Computed values

Calculations on VSiO3 [C2/c, No. 15] with r²SCAN+D3(BJ)-ATM (remark: not the ground state) yield a magnetic moment of 0.60 Bohr magnetons per atom.
With r2SCAN, we obtain for a W-for-Ta substitution (W(Ta)) in double perovskite barium lutetium tantalate (1/4 substitution) a unit-cell parameter a of 8.373 angstrom, an average bond length at the dopant site (6 nearest neighbors) of 1.975 angstrom and a relative change in volume per atom of -0.432 %.
Calculations on the (11-20) surface of BaLa2Co [P-3m1] (10.1 Å film) with AM05 yield a DOS near EF (about ±0.2 eV) of 1.207 states/eV per atom.
With r2SCAN, we obtain for a Br-for-Te substitution (Br(Te)) (site 1 of 4) in Cd7Se3Te4 [R3m, No. 160] (1/12 substitution) a substitution energy E_sub of 0.30 eV.
With r2SCAN, we obtain for Ta3NbMo4 [P4/mmm] a DOS near EF (about ±0.4 eV) of 0.709 states/eV per atom.
With r2SCAN, we obtain for neutral Ta on the Ru site (Ta(Ru)) (next to 4 Nb, 5 Ru and 4 Ta) in Ru3NbTaTi [P4mm, No. 99] (cell size N_atoms = 24) a mean radial shift ⟨Δr⟩ of the defect's first neighbours (negative if inward) of 0.009 angstrom and a maximum host-atom displacement Δr_max of 0.083 angstrom.
With PBEsol+DMFT, we obtain for Cu2Ni2Co3 [R3m, No. 160] a largest paramagnetic-state d-shell local moment at long times of 0.981 μ_B and an instantaneous d-shell moment (maximum over sites) of 1.653 μ_B.
With rev-vdW-DF2, we obtain for SbNbSe4 [C2/m, No. 12] a DOS near EF (about ±0.4 eV) of 0.310 states/eV per atom.
With r²SCAN-L, we obtain for the neutral Ga vacancy (V(Ga)) (3-fold site) in Ga9Sr5 [C2/m, No. 12] (cell size N_atoms = 42) a DOS near EF (about ±0.4 eV) of 0.419 states/eV per atom.
With SCAN+rVV10, we obtain for a (11-20)-oriented surface of Hg3Cd2S2Te3 [R3m, No. 160] (film thickness 6.6 Å) an E_vac − E_VBM of 5.38 eV.
Calculations on a neutral S vacancy (6-fold site) in ikunolite (Bi4S3) [R-3m] (28-atom cell) with r²SCAN+D3(BJ) yield a mean radial shift ⟨Δr⟩ of the defect's first neighbours (negative if inward) of -0.100 angstrom and a maximum host-atom displacement Δr_max of 0.175 angstrom.
With HSE06, we obtain for Sn2SrRb2Se4 [C2/m, No. 12] a ΔEf of -1.15 eV per atom.
With r2SCAN, we obtain for In3S4 [P-1] a DOS near EF (about ±0.4 eV) of 0.184 states/eV per atom.
With PBEsol, we obtain for neutral interstitial H (H(i)) in Pd3Rh [Pm-3m, No. 221] (cell size N_atoms = 32) a DOS near EF (about ±0.4 eV) of 1.590 states/eV per atom.
With rMS-RPBEl, we obtain for a (10-10)-oriented surface of Sn2Al3CoY3 [P-62m, No. 189] (film thickness 6.2 Å) (remark: doubtful) a DOS near EF (about ±0.2 eV) of 0.695 states/eV per atom.
With r²SCAN+D3(BJ), we obtain for the (100) surface of Pt4CuSn [C2/m] (8.8 Å film) a γ_surf of 1.89 J m-2.
With r²SCAN+rVV10, we obtain for the neutral Mo vacancy (V(Mo)) (site 2 of 3) in Mo3WSe5Te3 [Pm, No. 6] (24-atom simulation cell, with respect to the elemental phases) an E_form of 3.98 eV.
With LDA, we obtain for a Zn-for-Ga substitution (Zn(Ga)) (next to 5 Ga) in Ga6CoBa [P4/mmm, No. 123] (16.7% Zn-doped) a DOS near EF (about ±0.4 eV) of 0.539 states/eV per atom.
With SevenNet-0 (machine-learned potential), we obtain for Zn4Cu4Li [I4/mmm, No. 139] a B0 of 80 GPa.
Calculations on a two-dimensional structure of MnTiSe4 [C2/m, No. 12] (N = 2 layers) with rev-vdW-DF2 yield a magnetic moment of 0.43 Bohr magnetons per atom.
With HSE06, we obtain for a (110)-oriented surface of L21 AlNi2Hf (film thickness 10.6 Å) (remark: doubtful: it includes the strain energy of another functional's geometry) a γ_surf of 1.80 J m-2.
With HSE06, we obtain for the (001) surface of Ni8SnAs2 [P-1] (18.0 Å film) a work function φ of 4.92 eV.
With PBEsol, we obtain for a (100)-oriented surface of AlAu2Ca2 [C2/c, No. 15] (film thickness 19.7 Å) a work function φ of 2.81 eV.
Calculations on cadmium indate (CdIn2O4) [I4_1/amd, No. 141] with r²SCAN0 yield a calculated largest Eg near the Fermi energy of 3.697 eV and a calculated gap between the highest occupied and lowest unoccupied levels of 3.697 eV.